Computed values

Calculations on an O atom (bonded to 1 Ga at 1.88 Å, 2 Zn at 1.98 to 2.07 Å and 1 In at 2.23 Å; 6.5 Å into the amorphous InGa3Zn2O8 from the interface) in a stack of non-crystalline Al<sub>2</sub>O<sub>3</sub> layer over a non-crystalline InGa<sub>3</sub>Zn<sub>2</sub>O<sub>8</sub> underlayer with r²SCAN ΔSCF on HSE06 geometries (remark: atoms' shifts narrowly missed their lab check; one small model of the interface) yield an O 1s core-level shift with respect to the mean binding energy in the a-InGa<sub>3</sub>Zn<sub>2</sub>O<sub>8</sub> interior of 0.61 eV.
With rev-vdW-DF2, we obtain for the reaction H2* → 2 H* on Ru(0001) precovered with 1.9 acac per nm² (1.59 nm² cell, acac: acetylacetonate) (remark: this method missed its lab check on clean surfaces' barriers) a reverse reaction barrier with respect to separately adsorbed products of 0.86 eV and an apparent activation barrier, referenced to the gas-phase reactant of -0.30 eV.
Calculations on the etch step *Hf + *OH + HCl(g) → *Hf-Cl + H2O(g) (HCl turning OH into H2O) on hydroxylated m-HfO<sub>2</sub>(-111) with terminal and bridging OH coverages of 2.3 and 2.3 nm⁻², respectively (1.31 nm² cell) with r²SCAN+rVV10 (remark: other bonds change too) yield a zero-point vibrational energy correction to the overall reaction energy, separated reactants to separated products of 0.04 eV.
Calculations on a suspended (001)-oriented film, 1.77 nm in thickness, of niobium arsenide in No. 109 (12 atomic layers, unlike faces with the top one Nb-terminated) with DFT (r2SCAN) (remark: magnetic here, unlike the bulk, perhaps spuriously) yield a density of states at the Fermi level of 0.262 states/(eV atom).
Calculations on interstitial Zn in C in Fd-3m (neutral) with hybrid DFT (HSE06) (remark: from a small supercell, whose images affect the defect strongly) yield a separation between zinc and its 5th closest neighboring carbon atom of 1.90 angstrom and a bond-stretching force constant k between Zn and its 5th closest C atom of 11.3 eV/Å².
With DD-r²SCAN, we obtain for a pair made of a Si monovacancy and a F atom occupying a C lattice site in 4H-silicon carbide (on the hexagonal site of C and the quasi-cubic site of Si, net spin 1 μB at charge 0 and 0 μB at charge -1) (remark: such barriers missed their lab check, and real ones can be far lower) an E<sub>b</sub>,n (classical, CC diagram, q = 0 before capture) of 0.45 eV, a Marcus barrier height for electron trapping at the defect with charge 0 of 0.49 eV and a Marcus barrier for hole capture in charge state -1 of 2.05 eV.
With LAK with a full core hole on r²SCAN geometries, we obtain for the O atom (of those within 4 Å) whose 1s level changes most at an O vacancy (charge 0) in a-InGaO (In:Ga = 1:1) (remark: such values missed their lab check; a learned potential made the glass; some sites may ionize in a larger cell; some sites aren't minima in HSE06; some sites include a lasting rearrangement of the glass) a highest of 16 site-resolved oxygen K-edge absorption centroids (taken from 528 to 548 eV, spectra broadened by 1 eV and calibrated to the experimental ZnO peak) of 539.23 eV, an O K-edge centroid scatter (1σ, 16 sites) of 0.37 eV, an O K-edge onset shift relative to the same atom without the defect, averaged over 16 sites of -0.26 eV, a shift of the O K-edge absorption threshold with respect to the same atom in the absence of the defect, minimum across 16 sites of -0.64 eV, a chemical shift of the O K absorption edge onset relative to the same atom with no defect (top of the range over 16 sites) of 0.20 eV and a site-to-site variation in the shift of the oxygen K-edge onset (1σ, 16 sites) of 0.27 eV.
Calculations on interstitial F at the coincidence interface of B20 CoSi(001) with Ta-terminated WC-type TaN(0001) (most stable interstitial site, one solute atom per 1.54 nm², matched at 8:21 surface cells, rotated by 0°, TaN strained by -0.5% and -1.5%) with DFT (r2SCAN) (remark: not checked against measurements; an idealized interface, with no sites tried inside the TaN; may not be fully relaxed; the host has moments that may be an artifact; the interface was relaxed in a higher electronic state) yield a solute segregation energy from a bulk interstitial position in CoSi (negative for binding) of -4.18 eV.